Computed values

Compound  System  Functional  Remark  Result
amorphous mixed oxide of indium, gallium and zinc in the atomic proportions 1:2:1  O atom (of those within 4 Å) whose 1s level changes most at an O vacancy (charge 0)  r²SCAN with a full core hole  such values missed their lab check; a learned potential made the glass; some sites include a lasting rearrangement of the glass  site-averaged oxygen K-edge X-ray absorption centroid shift (16 sites, each referenced to the same atom without the defect) 0.00 eV; shift in the center of gravity of the O K-edge absorption spectrum relative to the same atom in the defect-free structure, lowest value among 16 sites -0.37 eV; shift in the center of gravity of the O K-edge absorption spectrum relative to the same atom in the defect-free structure, highest value among 16 sites 0.75 eV; 1σ dispersion of the change in X-ray absorption centroid position at the oxygen K edge over 16 sites 0.26 eV; mean O K-edge XAS centroid shift for the 4 sites bonded to 2 Ga and 1 Zn, relative to the same atom in the defect-free structure -0.12 eV; shift of the centroid of the O K-edge absorption (relative to the same atom without the defect, mean over the 4 sites where it's bonded to 1 In, 1 Ga and 1 Zn) 0.25 eV
amorphous In-Ga-O with In:Ga = 1:1  hydroxyl's O at interstitial H (charge +1)  r²SCAN with half a core hole  such values missed their lab check; a learned potential made the glass; some sites include a lasting rearrangement of the glass  site-averaged oxygen K-edge X-ray absorption centroid shift (16 sites, each referenced to the same atom without the defect) 1.52 eV; shift in the center of gravity of the O K-edge absorption spectrum relative to the same atom in the defect-free structure, lowest value among 16 sites 1.15 eV; shift in the center of gravity of the O K-edge absorption spectrum relative to the same atom in the defect-free structure, highest value among 16 sites 1.90 eV; 1σ dispersion of the change in X-ray absorption centroid position at the oxygen K edge over 16 sites 0.24 eV; shift of the centroid of the O K-edge absorption (relative to the same atom without the defect, mean over the 3 sites where it's bonded to 2 In) 1.53 eV; mean O K-edge XAS centroid shift for the 5 sites bonded to 2 In and 1 Ga, relative to the same atom in the defect-free structure 1.54 eV
amorphous In-Zn oxide (In:Zn = 1:3)  hydroxyl's O at interstitial H (charge +1)  r²SCAN with half a core hole  such values missed their lab check; a learned potential made the glass; some sites include a lasting rearrangement of the glass  site-averaged oxygen K-edge X-ray absorption centroid shift (15 sites, each referenced to the same atom without the defect) 1.32 eV; shift in the center of gravity of the O K-edge absorption spectrum relative to the same atom in the defect-free structure, lowest value among 15 sites 0.96 eV; shift in the center of gravity of the O K-edge absorption spectrum relative to the same atom in the defect-free structure, highest value among 15 sites 1.74 eV; 1σ dispersion of the change in X-ray absorption centroid position at the oxygen K edge over 15 sites 0.26 eV; mean O K-edge XAS centroid shift for the 3 sites bonded to 1 In and 2 Zn, relative to the same atom in the defect-free structure 1.12 eV; shift of the centroid of the O K-edge absorption (relative to the same atom without the defect, mean over the 9 sites where it's bonded to 3 Zn) 1.39 eV
a-In2O3  hydroxyl's O at interstitial H (charge +1)  LAK with a full core hole on r²SCAN geometries  such values missed their lab check; a learned potential made the glass; some sites aren't minima in HSE06; some sites include a lasting rearrangement of the glass  site-averaged oxygen K-edge X-ray absorption centroid shift (16 sites, each referenced to the same atom without the defect) 1.10 eV; shift in the center of gravity of the O K-edge absorption spectrum relative to the same atom in the defect-free structure, lowest value among 16 sites 0.59 eV; shift in the center of gravity of the O K-edge absorption spectrum relative to the same atom in the defect-free structure, highest value among 16 sites 1.86 eV; 1σ dispersion of the change in X-ray absorption centroid position at the oxygen K edge over 16 sites 0.33 eV; shift of the centroid of the O K-edge absorption (relative to the same atom without the defect, mean over the 4 sites where it's bonded to 2 In) 1.18 eV; shift of the centroid of the O K-edge absorption (relative to the same atom without the defect, mean over the 11 sites where it's bonded to 3 In) 1.06 eV